Calculated properties

Calculations on a Zn atom (bonded to 3 O at 1.86 to 1.88 Å) in low-density amorphous structure of InGaZnO4 at 5.24 grams per cubic centimetre (quenched structure 5, no defects) with LAK on r2SCAN geometries (remark: such values missed their lab check; a learned potential made the glass) yield a quadrupole coupling C_Q of ⁶⁷Zn of 56.9 MHz. With r²SCAN, we obtain for a Zn atom (bonded to 4 O at 1.89 to 2.09 Å) in amorphous In-Ga-Zn oxide (In:Ga:Zn = 5:1:6) (defect-free, quenched sample 3) (remark: such values missed their lab check; a learned potential made the glass) a quadrupole coupling C_Q of ⁶⁷Zn of 20.8 MHz and a field-gradient asymmetry η of 0.38. With r²SCAN, we obtain for a Zn atom (bonded to 5 O; 3.62 Å from the defect) at an O vacancy holding two H (charge 0; as two H on metals; the missing O was bonded to 2 In and 2 Ga; nearest metals Ga at 1.7 Å, Ga at 2.2 Å, In at 2.4 Å, In at 2.4 Å and Zn at 3.6 Å) in amorphous In-Ga-Zn-O (In:Ga:Zn = 4:2:3) (remark: such values missed their lab check; a learned potential made the glass) a quadrupole coupling C_Q of ⁶⁷Zn of 8.9 MHz and a field-gradient asymmetry η of 0.60. With r²SCAN, we obtain for a Zn atom (bonded to 4 O; 3.66 Å from the defect) at interstitial H (charge -1; as a hydroxyl; nearest metals Ga at 2.4 Å, In at 2.6 Å, In at 2.7 Å, Zn at 3.3 Å and In at 3.6 Å) in amorphous In-Ga-Zn-O (In:Ga:Zn = 3:1:2) (remark: such values missed their lab check; a learned potential made the glass; it may ionize in a larger cell; metals trap two of the electrons, and in HSE06 such forms are almost never as stable as charge +1) a quadrupole coupling C_Q of ⁶⁷Zn of 24.2 MHz and a field-gradient asymmetry η of 0.41.